Simulation summary

AlGa2P2As (Imm2); PET-MAD-S 1.6 (machine-learned potential); arithmetic mean of the Voigt and Reuss shear moduli 45.50 GPa; Young's modulus E in the Hill approximation 113.2 GPa
InGa3As3Sb (Cm); PBEsol; arithmetic mean of the Voigt and Reuss shear moduli 33.11 GPa; Young's modulus E in the Hill approximation 83.79 GPa; Poisson's ratio (Voigt–Reuss–Hill average) 0.265; calculated Vickers hardness (empirical relation) 4.999 GPa; longitudinal sound velocity v_l (polycrystalline) 4.358 km/s; isotropic aggregate V_S 2.463 km/s
In3GaTeSe3 (P3m1); SevenNet-l3i5+D3(BJ) (machine-learned potential); arithmetic mean of the Voigt and Reuss shear moduli 9.70 GPa; Young's modulus E in the Hill approximation 25.61 GPa; stiffness matrix element C11 50.36 GPa; stiffness matrix element C12 25.14 GPa; stiffness matrix element C13 10.73 GPa; stiffness matrix element C33 31.12 GPa
Hf3S5Se (R3); PET-OMat-S+D3(BJ) (machine-learned potential); arithmetic mean of the Voigt and Reuss shear moduli 25.71 GPa; Young's modulus E in the Hill approximation 62.88 GPa; stiffness matrix element C11 138.5 GPa; stiffness matrix element C12 32.72 GPa; stiffness matrix element C13 7.61 GPa; stiffness matrix element C33 38.81 GPa
ordered Ta0.75Nb0.25N (Pm); MACE-MPA-0 (machine-learned potential); arithmetic mean of the Voigt and Reuss shear moduli 46.28 GPa; Young's modulus E in the Hill approximation 130.1 GPa; Poisson's ratio (Voigt–Reuss–Hill average) 0.405
Zr3SSe5 (Cm); PBE+D3(BJ); arithmetic mean of the Voigt and Reuss shear moduli 26.72 GPa; Young's modulus E in the Hill approximation 64.54 GPa; Poisson's ratio (Voigt–Reuss–Hill average) 0.207
Ti2TaVO8 (P1); SevenNet-0 (machine-learned potential); arithmetic mean of the Voigt and Reuss shear moduli 76.59 GPa; Young's modulus E in the Hill approximation 201.4 GPa; Γ-point frequency of the computational cell's topmost phonon branch 776.6 cm⁻¹; enthalpy of mixing ΔH_mix from the Pc end members TiVO4 and TiTaO4 -101.7 meV atom⁻¹; Poisson's ratio (Voigt–Reuss–Hill average) 0.315; longitudinal sound velocity v_l (polycrystalline) 7.092 km/s
TaNb3C4 (Pm-3m); PET-OMAD-S (machine-learned potential); arithmetic mean of the Voigt and Reuss shear moduli 137.8 GPa; Young's modulus E in the Hill approximation 354.8 GPa; Γ-point frequency of the computational cell's topmost phonon branch 589.9 cm⁻¹; enthalpy of mixing ΔH_mix from the Fm-3m end members TaC and NbC -3.334 meV atom⁻¹
Zn5SSe4 (I-4m2); Stillinger-Weber (force field); arithmetic mean of the Voigt and Reuss shear moduli 29.89 GPa; Young's modulus E in the Hill approximation 78.51 GPa; stiffness matrix element C11 108.1 GPa; stiffness matrix element C12 45.36 GPa; stiffness matrix element C13 55.11 GPa; stiffness matrix element C33 104.3 GPa
CaYAsS (P4/mmm); SevenNet-l3i5 (machine-learned potential); arithmetic mean of the Voigt and Reuss shear moduli 36.83 GPa; Young's modulus E in the Hill approximation 92.34 GPa; stiffness matrix element C11 108.4 GPa; stiffness matrix element C12 52.93 GPa; stiffness matrix element C13 26.70 GPa; stiffness matrix element C33 132.6 GPa
Y2SeTe2 (Amm2); r2SCAN; arithmetic mean of the Voigt and Reuss shear moduli 14.96 GPa; Young's modulus E in the Hill approximation 40.65 GPa; Poisson's ratio (Voigt–Reuss–Hill average) 0.359; longitudinal sound velocity v_l (polycrystalline) 3.783 km/s; isotropic aggregate V_S 1.775 km/s; Debye temperature from elastic wave velocities 180.5 K
Co3Ni2Cu3Al8 (Pmm2); MACE-MPA-0 (machine-learned potential); arithmetic mean of the Voigt and Reuss shear moduli 69.48 GPa; Young's modulus E in the Hill approximation 182.2 GPa; Γ-point frequency of the computational cell's topmost phonon branch 356.0 cm⁻¹; Poisson's ratio (Voigt–Reuss–Hill average) 0.311; longitudinal sound velocity v_l (polycrystalline) 6.522 km/s; isotropic aggregate V_S 3.415 km/s